Calculated properties

rutile MnF2 [P42/mnm]; r²SCAN+U; maximum altermagnetic spin splitting: 0.24 eV; avg. altermagnetic splitting ΔE_avg: 0.058 eV; energy by which the lowest altermagnetic ordering is favored over its best non-AM competitor: 5.2 meV per magnetic atom
manganese silicon nitride (MnSiN2) [P41212]; r2SCAN; maximum altermagnetic spin splitting: 0.37 eV; avg. altermagnetic splitting ΔE_avg: 0.075 eV; energy by which the lowest altermagnetic ordering is favored over its best non-AM competitor: 35.0 meV per magnetic atom